DFT results

[HSE06 hybrid DFT] BaMg2S3 (Immm), neutral point defect V_Ba, 30-atom supercell, referenced to the pure elements (remark: doubtful: it includes the strain energy of another functional's geometry): E_f = 8.00 eV
[rev-vdW-DF2] Sr2Au3Ga (Pmm2), neutral Au vacancy (next to 3 Au), 24-atom cell, from the pure elements (remark: doubtful: it includes the strain energy of another functional's geometry): E_f = 1.12 eV
[PET-OMat-S (machine-learned potential)] CuAuSn (F-43m), neutral point defect V_Sn, 24-atom supercell, referenced to the pure elements: E_f = 1.66 eV
[HSE06 hybrid DFT] Cs3RbS2 (P-4m2), neutral Cs vacancy (site 3 of 3), 24-atom cell, from the pure elements (remark: doubtful: it includes the strain energy of another functional's geometry): E_f = 2.93 eV
[SevenNet-0 (machine-learned potential)] MgHgZnS3 (P3m1), neutral point defect V_Zn (site 2 of 2), 48-atom supercell, referenced to the pure elements: E_f = 3.07 eV
[BLYP] TaVAl (Imma), neutral point defect Ta_V, 36-atom supercell, referenced to the pure elements (remark: doubtful: it includes the strain energy of another functional's geometry): E_f = 0.66 eV
[GGA-PBEsol] Sn5Ge2Si9 (P1), neutral point defect V_Sn (site 5 of 5), 32-atom supercell, referenced to the pure elements: E_f = 0.94 eV
[GGA-PBEsol] Cd5HgSe5Te (Cm), neutral Se vacancy (site 3 of 5), 36-atom cell, from the pure elements: E_f = 2.04 eV
[GGA-PBEsol] SrSbO2Cl (Cmcm), neutral point defect Sb_Sr, 30-atom supercell, referenced to the pure elements: E_f = 6.15 eV
[r2SCAN+rVV10] PbSn3S4 (Pm), neutral point defect V_Sn (site 1 of 3), 32-atom supercell, referenced to the pure elements: E_f = 2.08 eV
[HSE06 hybrid DFT] SnSCNF (Pnma), neutral point defect V_Sn, 40-atom supercell, referenced to the pure elements (remark: doubtful: it includes the strain energy of another functional's geometry): E_f = 3.59 eV
[r2SCAN meta-GGA] K2H2VOF5 (C2/c), neutral point defect Va_O, 44-atom supercell, referenced to the pure elements: E_f = 3.91 eV
[HSE06 hybrid DFT] Si5C (P2/m), neutral point defect V_C, Si-rich limit, 48-atom supercell (remark: doubtful: it includes the strain energy of another functional's geometry): E_f = 3.11 eV
[GGA-PBEsol] La8SiBi5 (I-4), neutral He interstitial, 28-atom cell, from the pure elements: E_f = 0.94 eV
[r2SCAN meta-GGA] Fe8Co7Ni (I4/mmm), neutral point defect V_Co (site 2 of 4), 32-atom supercell, referenced to the pure elements: E_f = 1.84 eV
[optPBE-vdW] UNi2P2 (I4/mmm), neutral point defect P_Ni, 25-atom supercell, referenced to the pure elements (remark: doubtful: it includes the strain energy of another functional's geometry): E_f = 2.45 eV